First-principles data

PBE run on BaTiO3 [Pm], neutral point defect Ti_Ba, 30-atom cell (remark: doubtful: the moment doesn't fit the electron count, so bands are partly filled on this k-mesh) finished: total spin moment per cell = 1.333 Bohr magnetons, largest single-site spin moment (m_max) = 0.773 Bohr magnetons
PBEsol run on cubic WO3, neutral point defect Cu_i, 32-atom cell (remark: doubtful) finished: total spin moment per cell = 0.301 Bohr magnetons, largest single-site spin moment (m_max) = 0.082 Bohr magnetons
PBEsol+D3(BJ) run on Mg4AsBr3Cl2 [P31m], point defect S_Br, 1 in 9 finished: total spin moment per cell = 1 Bohr magnetons, largest single-site spin moment (m_max) = 0.232 Bohr magnetons
PBE+D3(BJ) run on InGaO3 [R-3], neutral Ga vacancy, 40-atom cell finished: total spin moment per cell = 2.999 Bohr magnetons, largest single-site spin moment (m_max) = 0.407 Bohr magnetons
PBE+D2 run on beta-Si3N4 [P63/m], C substituting for N (site 2 of 2), 12.5% C finished: total spin moment per cell = 1 Bohr magnetons, largest single-site spin moment (m_max) = 0.365 Bohr magnetons
r2SCAN+rVV10 run on TiSiO4 [P321], point defect Ga_Si, 1 in 6 finished: total spin moment per cell = 1 Bohr magnetons, largest single-site spin moment (m_max) = 0.119 Bohr magnetons
r2SCAN run on YNbO4 [P21], neutral Nb vacancy, 24-atom cell finished: total spin moment per cell = 1 Bohr magnetons, largest single-site spin moment (m_max) = 0.561 Bohr magnetons
r2SCAN run on ordered MoSe1.5Te0.5 [P3m1], point defect Bi_Se (site 2 of 3), 1 in 12 (remark: doubtful: the moment doesn't fit the electron count, so bands are partly filled on this k-mesh) finished: total spin moment per cell = 0.541 Bohr magnetons, largest single-site spin moment (m_max) = 0.089 Bohr magnetons
PBE run on Sn5Si7 [P3m1], neutral F interstitial, 36-atom cell (remark: doubtful) finished: total spin moment per cell = 0.333 Bohr magnetons, largest single-site spin moment (m_max) = 0.060 Bohr magnetons
r2SCAN run on Mo3VS8 [P-6m2], point defect Br_S (site 2 of 4), 12.5% Br finished: total spin moment per cell = 0.000 Bohr magnetons, largest single-site spin moment (m_max) = 0.001 Bohr magnetons
HSE06+D3(BJ) run on ordered Sn0.25Si0.75C [P-43m], point defect Al_Sn, 1 in 8 (remark: doubtful) finished: total spin moment per cell = 1 Bohr magnetons
PBE+D3(BJ) run on ordered W0.25Mo0.75S2 [Pmm2], neutral point defect V_Mo (site 1 of 3), 24-atom cell (remark: doubtful: the moment doesn't fit the electron count, so bands are partly filled on this k-mesh) finished: total spin moment per cell = 1.814 Bohr magnetons, largest single-site spin moment (m_max) = 0.191 Bohr magnetons